When the carbon-phosphorus pair (C_i–P_C) in 4H-SiC (space group P6_3mc, No. 186) (C k-site, spin moment 1 μB at q = +2, 0 μB at q = +1, not the ground-state structure at q = +1 but a metastable one) is calculated with DFT-HSE06 (remark: the pair isn't bound at some charges), the (+2/+1) CTL above the VBM is 1.18 eV and the (+2/+1) CTL below the CBM is 1.96 eV.
We ran DFT-r2SCAN on the tungsten-lanthanum pair (W_Hf–La_Zr) in ordered Hf0.5Zr0.5O2 (space group Pc, No. 7) (ordered alloy, ground-state structure in each charge state) (remark: not checked against measurements) and found that its (0/−1) CTL above the VBM is 3.07 eV, its dε(0/-1)/dP, referenced to the VBM is 13 meV/GPa and its pressure coefficient of the depth of the (0/-1) charge transition level below the conduction band edge is 0 meV/GPa.
When platinum at an interstitial site in corundum-type Ga2O3 is calculated with DD-RSH-CAM (remark: a lower state may be missing; spin-orbit coupling matters here, and is left out; less sure for a partly filled d or f shell; the host's gap may be too wide; this method missed its lab check), the (+2/0) CTL above the VBM is 4.28 eV and the (+2/0) CTL below the CBM is 1.62 eV.
When substitutional arsenic on the sulfur site in ordered GeSe0.25S0.75 (space group P-1, No. 2) (alloy with ordered site occupancy, 2i crystallographic site with 3 adjacent germanium atoms, 2.44 Å away on average) is calculated with DD-RSH-CAM (remark: may be too deep; a charge may not be stable; this method missed its lab check), the (+1/0) CTL above the VBM is 0.10 eV, the (+1/0) CTL below the CBM is 1.47 eV, the (0/−1) CTL above the VBM is 0.27 eV and the (0/−1) CTL below the CBM is 1.31 eV.
When chromium at an interstitial site in ordered Ga0.25Al0.75P (space group P-43m, No. 215) (ordered alloy) is calculated with r²SCAN with HSE06 band edges (remark: a lower state may be missing; less sure for a partly filled d or f shell; a charge may not be stable), the (+2/+1) CTL above the VBM is 0.22 eV and the (+2/+1) CTL below the CBM is 2.08 eV.
When substitutional beryllium on the titanium site in tetragonal perovskite BaTiO3 is calculated with r²SCAN with HSE06 band edges (remark: the perfect host is probably unstable at 0 K; the host's gap is unsure; the carriers probably lie mostly on the host's atoms), the (+2/+1) CTL above the VBM is 0.70 eV and the (+2/+1) CTL below the CBM is 2.60 eV.
We ran r²SCAN with HSE06 band edges on substitutional potassium on the niobium site in ζ-Nb2O5 (remark: the host's gap is unsure; the carriers probably lie mostly on the host's atoms) and found that its (−1/−2) CTL above the VBM is 1.92 eV, its (−1/−2) CTL below the CBM is 2.14 eV, its (−2/−4) CTL above the VBM is 2.10 eV and its (−2/−4) CTL below the CBM is 1.96 eV.
We ran HISS on substitutional copper on the gallium site in zinc-blende GaP (space group F-43m, No. 216) (μ_tot(q = -1) = 1 μB, μ_tot(q = -2) = 0 μB) (remark: this method missed its lab check) and found that its (−1/−2) CTL above the VBM is 0.94 eV and its (−1/−2) CTL below the CBM is 1.61 eV.